According to r²SCAN, La2Pt2Sb in P4/mbm has an E_form of -1.25 eV per atom.
At the r²SCAN level, EuZnBiSb in No. 139 shows a modulus of rigidity (G) of 25 GPa and a Young's modulus E of 62 GPa.
According to r2SCAN+rVV10, BiAuS2 in No. 11 has an E_form of -0.22 eV per atom.
According to r2SCAN+rVV10, KV3O6(SeO3)2 in No. 173 has a modulus of rigidity (G) of 25 GPa and a Young's modulus E of 63 GPa.
At the r2SCAN+rVV10 level, Ag2TcI6 in No. 162 shows a density of 6.18 g/cm^3, an energy relative to competing phases of 51 meV per atom and an E_coh of 2.60 eV per atom.
According to LDA, NbMn6P4 in No. 187 has a magnetic moment of 0.38 Bohr magnetons per atom.
At the HSE06 level, Ba3MnPdO5 in No. 15 shows an atomic volume of 16.9 Å^3/atom.
At the PBEsol level, Cd3Fe(SO4)4 in Pm (remark: the magnetic order is undecided) shows a maximum magnetic moment on an individual atom of 3.39 μB and a magnetization of 0.16 T.